Task: estimate the rev-vdW-DF2 with HSE06 band edges result for an Ar interstitial in anatase TiO2 (I41/amd) (each chemical potential set to the energy per atom of the pure element) (remark: a lower state may be missing; the guest may have taken a host atom's site; not checked against measurements).
Answer: defect formation energy E^f for a mid-gap Fermi level 4.94 eV and equilibrium charge state for a mid-gap Fermi level 2 e

Q: What does rev-vdW-DF2 with HSE06 band edges give for a Sb substitutional on Mo in 2H-MoSe2 (P63/mmc) (each chemical potential set to the energy per atom of the pure element) (remark: not checked against measurements)?
A: The defect formation energy E^f for a mid-gap Fermi level is 4.27 eV and the equilibrium charge state for a mid-gap Fermi level is -1 e.

Q: What does HSE06 give for Nb on Al's site in zinc-blende AlAs (F-43m) (with the pure elements as reservoirs) (remark: a hybrid suits this metal reservoir poorly; not checked against measurements)?
A: The defect formation energy E^f for a mid-gap Fermi level is 2.12 eV, the equilibrium charge state for a mid-gap Fermi level is 0.00 e, the formation energy in the +2 charge state with the Fermi level at the valence band maximum is 1.29 eV, the formation energy in the +1 charge state with the Fermi level at the valence band maximum is 1.43 eV and the formation energy in the 0 charge state with the Fermi level at the valence band maximum is 2.12 eV.

Q: What does HSE06 give for interstitial F in HfZrO4 (P21) (an ordered alloy, with the pure elements as reservoirs) (remark: a lower state may be missing; not checked against measurements)?
A: The defect formation energy E^f for a mid-gap Fermi level is -1.31 eV, the equilibrium charge state for a mid-gap Fermi level is -1 e and the formation energy in the -1 charge state with the Fermi level at the valence band maximum is 1.56 eV.

Q: What does rev-vdW-DF2 with HSE06 band edges give for a N interstitial in cubic CdS (F-43m) (each chemical potential set to the energy per atom of the pure element) (remark: a lower state may be missing; not checked against measurements)?
A: The defect formation energy E^f for a mid-gap Fermi level is 3.23 eV and the equilibrium charge state for a mid-gap Fermi level is 1 e.

Task: estimate the rev-vdW-DF2 with HSE06 band edges result for interstitial Ni in Pb2ZrTiO6 (R3m) (with the pure elements as reservoirs) (remark: a lower state may be missing; not checked against measurements).
Answer: defect formation energy E^f for a mid-gap Fermi level 1.26 eV and equilibrium charge state for a mid-gap Fermi level 2 e

Q: What does r²SCAN with HSE06 band edges give for Sc on Zr's site in ZrSiO4 (I41/amd) (with the pure elements as reservoirs) (remark: not checked against measurements)?
A: The defect formation energy E^f for a mid-gap Fermi level is 0.90 eV and the equilibrium charge state for a mid-gap Fermi level is -1 e.

Task: estimate the HSE06 result for an Y substitutional on Zn in ZnInGaO4 (R3m) (each chemical potential set to the energy per atom of the pure element) (remark: a hybrid suits this metal reservoir poorly; not checked against measurements).
Answer: defect formation energy E^f for a mid-gap Fermi level -5.45 eV, equilibrium charge state for a mid-gap Fermi level 1 e and formation energy in the +1 charge state with the Fermi level at the valence band maximum -6.97 eV

Q: What does HSE06 give for C on Al's site in wurtzite AlN (P63mc) (with the pure elements as reservoirs) (remark: not checked against measurements)?
A: The defect formation energy E^f for a mid-gap Fermi level is 6.91 eV, the equilibrium charge state for a mid-gap Fermi level is 1 e, the formation energy in the +1 charge state with the Fermi level at the valence band maximum is 4.11 eV, the formation energy in the 0 charge state with the Fermi level at the valence band maximum is 8.05 eV and the formation energy in the -1 charge state with the Fermi level at the valence band maximum is 12.08 eV.

Q: What does HSE06 give for a Zn substitutional on In in cubic In2O3 (24d Wyckoff site, 6-fold oxygen coordination, average distance 2.19 Å, chemical potentials equal to those of the pure elements) (remark: not checked against measurements)?
A: The defect formation energy E^f for a mid-gap Fermi level is 2.49 eV, the equilibrium charge state for a mid-gap Fermi level is -1 e, the formation energy in the +2 charge state with the Fermi level at the valence band maximum is 0.72 eV, the formation energy in the +1 charge state with the Fermi level at the valence band maximum is 1.47 eV and the formation energy in the -1 charge state with the Fermi level at the valence band maximum is 3.79 eV.

Task: estimate the HSE06 result for a La substitutional on Ge in alpha-GeSe (Pnma) (each chemical potential set to the energy per atom of the pure element) (remark: a hybrid suits this metal reservoir poorly; not checked against measurements).
Answer: defect formation energy E^f for a mid-gap Fermi level -4.20 eV, equilibrium charge state for a mid-gap Fermi level 1 e and formation energy in the +1 charge state with the Fermi level at the valence band maximum -4.88 eV

Task: estimate the r²SCAN with HSE06 band edges result for a Ru substitutional on La in hexagonal La2O3 (each chemical potential set to the energy per atom of the pure element) (remark: not checked against measurements).
Answer: defect formation energy E^f for a mid-gap Fermi level 7.93 eV and equilibrium charge state for a mid-gap Fermi level 0.00 e

Q: What does rev-vdW-DF2 with HSE06 band edges give for S on P's site in zinc-blende AlP (F-43m) (with the pure elements as reservoirs) (remark: not checked against measurements)?
A: The defect formation energy E^f for a mid-gap Fermi level is -0.76 eV and the equilibrium charge state for a mid-gap Fermi level is 1 e.

Task: estimate the rev-vdW-DF2 with HSE06 band edges result for a Sn substitutional on Ge in rutile GeO2 (P42/mnm) (each chemical potential set to the energy per atom of the pure element) (remark: not checked against measurements).
Answer: defect formation energy E^f for a mid-gap Fermi level 0.82 eV and equilibrium charge state for a mid-gap Fermi level 0.00 e

Task: estimate the rev-vdW-DF2 with HSE06 band edges result for a Ga substitutional on Ta in ferroelectric LiTaO3 (each chemical potential set to the energy per atom of the pure element) (remark: not checked against measurements).
Answer: defect formation energy E^f for a mid-gap Fermi level 5.55 eV and equilibrium charge state for a mid-gap Fermi level -2 e

Q: What does rev-vdW-DF2 with HSE06 band edges give for interstitial Cl in CuAu-ordered GaAlAs2 (P-4m2) (an ordered alloy, with the pure elements as reservoirs) (remark: a lower state may be missing; not checked against measurements)?
A: The defect formation energy E^f for a mid-gap Fermi level is 1.44 eV and the equilibrium charge state for a mid-gap Fermi level is 1 e.

Q: What does HSE06 give for Ge on As's site in α-As2Te3 (C2/m) (on the 4i site with 6 Te neighbours at a mean 2.87 Å, with the pure elements as reservoirs) (remark: not checked against measurements)?
A: The defect formation energy E^f for a mid-gap Fermi level is -0.01 eV, the equilibrium charge state for a mid-gap Fermi level is -1 e, the formation energy in the +1 charge state with the Fermi level at the valence band maximum is 0.02 eV, the formation energy in the 0 charge state with the Fermi level at the valence band maximum is 0.19 eV and the formation energy in the -1 charge state with the Fermi level at the valence band maximum is 0.38 eV.

Q: What does HSE06 give for a substitutional Rh atom in Ge (each chemical potential set to the energy per atom of the pure element) (remark: an unsure finite-size correction; a hybrid suits this metal reservoir poorly; not checked against measurements)?
A: The defect formation energy E^f for a mid-gap Fermi level is 0.53 eV, the equilibrium charge state for a mid-gap Fermi level is -1 e, the formation energy in the +1 charge state with the Fermi level at the valence band maximum is 0.44 eV, the formation energy in the 0 charge state with the Fermi level at the valence band maximum is 0.53 eV and the formation energy in the -1 charge state with the Fermi level at the valence band maximum is 0.91 eV.

Q: What does rev-vdW-DF2 with HSE06 band edges give for Ag on Si's site in 3C-SiC (F-43m) (with the pure elements as reservoirs) (remark: not converged with the cell's size; not checked against measurements)?
A: The defect formation energy E^f for a mid-gap Fermi level is 6.65 eV and the equilibrium charge state for a mid-gap Fermi level is 0.00 e.

Q: What does rev-vdW-DF2 with HSE06 band edges give for Sc on W's site in 2H-WSe2 (P63/mmc) (with the pure elements as reservoirs) (remark: not checked against measurements)?
A: The defect formation energy E^f for a mid-gap Fermi level is -0.81 eV and the equilibrium charge state for a mid-gap Fermi level is -1 e.

Q: What does rev-vdW-DF2 with HSE06 band edges give for Co on In's site in zinc-blende InSb (F-43m) (with the pure elements as reservoirs) (remark: an unsure finite-size correction; not checked against measurements)?
A: The defect formation energy E^f for a mid-gap Fermi level is 1.60 eV and the equilibrium charge state for a mid-gap Fermi level is -1 e.

Q: What does r²SCAN with HSE06 band edges give for a Co interstitial in rutile SnO2 (each chemical potential set to the energy per atom of the pure element) (remark: a lower state may be missing; an unsure finite-size correction; not checked against measurements)?
A: The defect formation energy E^f for a mid-gap Fermi level is -0.53 eV and the equilibrium charge state for a mid-gap Fermi level is 3 e.

Q: What does rev-vdW-DF2 with HSE06 band edges give for a H substitutional on O in tetragonal ZrO2 (each chemical potential set to the energy per atom of the pure element) (remark: not checked against measurements)?
A: The defect formation energy E^f for a mid-gap Fermi level is 2.99 eV and the equilibrium charge state for a mid-gap Fermi level is 3 e.

Q: What does HSE06 give for Y on Hf's site in HfO2 (Pca21) (with the pure elements as reservoirs) (remark: a hybrid suits this metal reservoir poorly; not checked against measurements)?
A: The defect formation energy E^f for a mid-gap Fermi level is 0.53 eV, the equilibrium charge state for a mid-gap Fermi level is -1 e, the formation energy in the +1 charge state with the Fermi level at the valence band maximum is 2.07 eV and the formation energy in the -1 charge state with the Fermi level at the valence band maximum is 3.56 eV.